We ran LDA on the norsethite BaMgC$_2$O$_6$(11$\bar{2}$0) surface (space group #166) (5.0 Å thick film) (remark: doubtful: it includes the strain energy of another functional's geometry) and found that its surface energy is 0.96 J m⁻². We ran PBEsol on the (100) surface of tetragonal SrHfO3 (space group I4/mcm) (11.4 Å film) and found that its surface energy is 1.31 J m⁻².